* monoclinic Y2Sc2AlN5 (C2/m, monoclinic), (110) surface, 12.1 Å thick layer: HISS conduction band minimum below the vacuum level 1.88 eV
* Ga4AlAsSb4 (Cm), (010) surface, 8.5 Å film: DFT (PBEsol) conduction band minimum below the vacuum level 4.04 eV